surface reaction (CH3)3CNH2* → (CH3)3CNH* + H* on the (110) face of molybdenum with 1.1 preadsorbed C6H5CH3 per nm², A = 1.75 nm² / harmonic transition-state theory on r2SCAN+rVV10//rev-vdW-DF2 (remark: the same calculation in rev-vdW-DF2 missed its lab check on clean surfaces' barriers; may be too fast, as any rise to the separated fragments isn't counted) / log10 of the forward rate constant in s⁻¹ at 200 °C: 8.0 / log10 of the forward rate constant in s⁻¹ at 300 °C: 8.8 / log10 of the forward rate constant in s⁻¹ at 400 °C: 9.4